Calculated properties

Formula  Case  Method  Remark  Initial-state Zn 1s core-level shift (CLS) from the mean Zn binding energy in the defect-free film [eV]  Zn 1s binding energy shift without final-state effects, relative to the same atom in the absence of the defect [eV]
amorphous In-Ga-Zn oxide (In:Ga:Zn = 2:1:1)  Zn atom (bonded to 4 O; 3.96 Å from the defect) at an O vacancy (charge 0; the missing O was bonded to 1 In, 1 Ga and 1 Zn; nearest metals Zn at 1.5 Å, Ga at 1.7 Å, In at 2.1 Å, Ga at 2.9 Å and Zn at 3.5 Å)  r2SCAN meta-GGA  not checked against measurements; a learned potential made the glass; with the core hole its sign may differ  0.09  -0.01
low-density non-crystalline InGaZnO4 (mass density 4.75 g/cm³)  Zn atom (neighbours O at 1.89, 1.91 and 1.93 Å; nearest metal In at 3.22 Å; 3.29 Å from the defect) at interstitial H (charge +1; as a hydroxyl; nearest metals Zn at 2.4 Å, Ga at 2.5 Å, Zn at 2.7 Å, Zn at 3.3 Å and Zn at 3.3 Å)  r2SCAN meta-GGA  not checked against measurements; a learned potential made the glass; includes a lasting rearrangement of the glass; without the cell's charged background, about 0.2 eV higher per unit of positive charge; with the core hole its sign may differ  0.24  0.97
amorphous Ga-Zn mixed oxide with a molar Ga-to-Zn ratio of 1:5  Zn atom (bonded to 4 O; 3.80 Å from the defect) at interstitial H (charge -1; as a hydroxyl; nearest metals Zn at 2.4 Å, Zn at 2.4 Å, Zn at 2.4 Å, Ga at 2.9 Å and Zn at 2.9 Å)  r2SCAN meta-GGA  not checked against measurements; a learned potential made the glass; metals trap two of the electrons, and in HSE06 such forms are almost never as stable as charge +1; without the cell's charged background, about 0.2 eV higher per unit of positive charge; with the core hole its sign may differ  0.16  0.11
a-InGaZnO (In:Ga:Zn = 3:1:1)  Zn atom (bonded to 4 O; 3.42 Å from the defect) at interstitial H (charge -1; as a hydroxyl; nearest metals In at 2.7 Å, In at 2.8 Å, In at 2.9 Å, Ga at 2.9 Å and Zn at 3.1 Å)  r2SCAN meta-GGA  not checked against measurements; a learned potential made the glass; it may ionize in a larger cell; metals trap two of the electrons, and in HSE06 such forms are almost never as stable as charge +1; includes a lasting rearrangement of the glass; without the cell's charged background, about 0.2 eV higher per unit of positive charge; with the core hole its sign may differ  0.34  0.17
a-InGaZnO (In:Ga:Zn = 1:1:4)  Zn atom (bonded to 4 O; 3.73 Å from the defect) at an O vacancy (charge +2; the missing O was bonded to 1 Ga and 3 Zn; nearest metals Zn at 1.8 Å, Zn at 2.3 Å, Zn at 2.3 Å, Ga at 2.3 Å and Ga at 3.2 Å)  r2SCAN meta-GGA  not checked against measurements; a learned potential made the glass; includes a lasting rearrangement of the glass; without the cell's charged background, about 0.2 eV higher per unit of positive charge; with the core hole its sign may differ  0.36  0.06
a-InGaZnO (In:Ga:Zn = 2:1:2)  Zn atom (with a share of the trapped electrons; neighbours O at 1.97, 1.99 and 2.43 Å; nearest metal Zn at 2.42 Å; 3.52 Å from the defect) at interstitial H (charge -1; as a hydroxyl; nearest metals Zn at 2.6 Å, In at 2.7 Å, In at 2.7 Å, In at 2.8 Å and Zn at 3.0 Å)  r2SCAN meta-GGA  not checked against measurements; a learned potential made the glass; metals trap two of the electrons, and in HSE06 such forms are almost never as stable as charge +1; includes a lasting rearrangement of the glass; without the cell's charged background, about 0.2 eV higher per unit of positive charge; with the core hole its sign may differ  0.93  0.66
a-InGaZnO (In:Ga:Zn = 1:3:2)  Zn atom (bonded to 5 O; 3.26 Å from the defect) at an O vacancy holding one H (charge -1; as H on metal; the missing O was bonded to 1 In, 1 Ga and 1 Zn; nearest metals Zn at 1.5 Å, Ga at 1.6 Å, In at 2.4 Å, Ga at 3.1 Å and Zn at 3.3 Å)  r2SCAN meta-GGA  not checked against measurements; a learned potential made the glass; the structure isn't a minimum in HSE06; metals trap two of the electrons, and in HSE06 such forms are almost never as stable as charge +1; without the cell's charged background, about 0.2 eV higher per unit of positive charge; with the core hole its sign may differ  -0.13  -0.07
a-InGaZnO (In:Ga:Zn = 4:2:3)  Zn atom (bonded to 4 O; 3.26 Å from the defect) at interstitial H (charge +1; as a hydroxyl; nearest metals Ga at 2.3 Å, Zn at 2.4 Å, Ga at 2.8 Å, In at 3.1 Å and Zn at 3.2 Å)  r2SCAN meta-GGA  not checked against measurements; a learned potential made the glass; without the cell's charged background, about 0.2 eV higher per unit of positive charge; with the core hole its sign may differ  0.35  -0.03
amorphous In-Ga-Zn oxide (In:Ga:Zn = 5:1:6)  Zn atom (bonded to 3 O and 1 H; to 4 O without the defect; 1.99 Å from the defect) at an O vacancy holding one H (charge +1; as H on metal; the missing O was bonded to 2 In and 2 Zn; nearest metals Zn at 2.0 Å, In at 2.2 Å, Zn at 2.2 Å, In at 2.3 Å and Ga at 3.7 Å)  r2SCAN meta-GGA  not checked against measurements; a learned potential made the glass; without the cell's charged background, about 0.2 eV higher per unit of positive charge; with the core hole its sign may differ  0.69  0.82
a-InGaZnO (In:Ga:Zn = 4:1:1)  Zn atom (bonded to 4 O; 3.67 Å from the defect) at an O vacancy (charge +2; the missing O was bonded to 3 In and 1 Ga; nearest metals Ga at 1.6 Å, In at 2.1 Å, In at 2.5 Å, In at 2.8 Å and In at 3.3 Å)  r2SCAN meta-GGA  not checked against measurements; a learned potential made the glass; without the cell's charged background, about 0.2 eV higher per unit of positive charge; with the core hole its sign may differ  0.17  0.45
a-InGaZnO (In:Ga:Zn = 2:1:3)  Zn atom (bonded to 4 O; 2.70 Å from the defect) at an O vacancy holding one H (charge -1; as H on metal; the missing O was bonded to 1 In, 2 Ga and 1 Zn; nearest metals Ga at 1.3 Å, In at 1.7 Å, Zn at 2.7 Å, Ga at 3.1 Å and Zn at 3.3 Å)  r2SCAN meta-GGA  not checked against measurements; a learned potential made the glass; metals trap two of the electrons, and in HSE06 such forms are almost never as stable as charge +1; without the cell's charged background, about 0.2 eV higher per unit of positive charge; with the core hole its sign may differ  0.08  0.27
amorphous In-Zn mixed oxide with a molar In-to-Zn ratio of 1:3  Zn atom (neighbours O at 1.87, 1.95 and 2.02 Å; H at 1.64 Å; nearest metal Zn at 2.75 Å; 1.64 Å from the defect) at an O vacancy holding one H (charge +1; as H on metal; the missing O was bonded to 4 Zn; nearest metals Zn at 1.7 Å, Zn at 2.0 Å, Zn at 2.4 Å, Zn at 2.6 Å and Zn at 3.4 Å)  r2SCAN meta-GGA  not checked against measurements; a learned potential made the glass; includes a lasting rearrangement of the glass; without the cell's charged background, about 0.2 eV higher per unit of positive charge; with the core hole its sign may differ  0.60  0.98